First-principles data

According to SevenNet-l3i5 (machine-learned potential), Br₆Cs₂GeHg (space group P4/mmm, No. 123) (biaxially strained by -1% in the (001) plane) has a mean atomic volume of 35.8 Å³ per atom.